DFT results

With r2SCAN, we obtain for Rb2TaNbO6 (space group Pmm2, orthorhombic) a ρ_calc of 6.632 g cm⁻³, an average nearest-neighbor distance of 2.095 Å, a length of lattice vector a of 4.006 Å, a length of lattice vector b of 5.801 Å, a c lattice constant of 5.827 Å and an average distance from the Rb site to its first coordination shell of 2.868 Å.
Calculations on Eu2CdZn (space group P4/mmm, tetragonal) with PBEsol yield a length of lattice vector a of 3.710 Å, a c lattice constant of 7.560 Å, a ρ_calc of 7.689 g cm⁻³, an average nearest-neighbor distance of 3.201 Å, a distance from cadmium to the closest atom in its first coordination shell of 3.301 Å and a maximum first-shell Cd–neighbour separation r_max of 3.780 Å.
With LDA, we obtain for CaBaH4 (space group P-6m2, hexagonal) (remark: doubtful: the gap is so narrow that the bands may be inverted) a reciprocal of the direction-averaged inverse hole effective mass of 0.253 m₀.
Calculations on Cd3HgS2Se2 (space group Cm) with GLLB-SC yield a conduction-band effective mass of 0.09 m₀.
With LDA, we obtain for a two-dimensional (2D) nanosheet of HfZrVSe6 (+2% biaxial strain in its plane) a net magnetization of 0.22 μB per atom.
Calculations on lithium bismuthate (space group R-3, rhombohedral) with revTPSS yield a V/N of 12.6 Å³/atom.
With PBEsol, we obtain for a two-dimensional (2D) nanosheet of Sc2SeTe2 (remark: without LO-TO splitting) an ω_max(Γ) of 264 cm^-1.
Calculations on TaMoPt4Si6 (space group Pm, monoclinic) with MACE-MPA-0 (machine-learned potential) yield an E_form of -0.62 eV atom⁻¹.